Computed values

| formula | space group | case | theory | result |
|---|---|---|---|---|
| α-Al$_{2}$O$_{3}$ | R$\bar{3}$c | complex of a Hf-on-Al substitution and a vacancy on the Al sublattice (Hf$_{\mathrm{Al}}$–V$_{\mathrm{Al}}$), charge 0, spin 1, about C1 symmetry | HSE06 hybrid DFT | total net spin on aluminum atoms -0.03 electrons; total net spin on hafnium atoms 0.00 electrons; total net spin on oxygen atoms 2.03 electrons |
| wurtzite AlN | - | complex of a Li-on-Al substitution and a S-on-N substitution (Li$_{\mathrm{Al}}$–S$_{\mathrm{N}}$), charge 0, spin 1/2, about Cs symmetry | HSE06 hybrid DFT | total net spin on aluminum atoms 0.01 electrons; total net spin on lithium atoms 0.03 electrons; total net spin on nitrogen atoms 0.93 electrons; total net spin on sulfur atoms 0.04 electrons |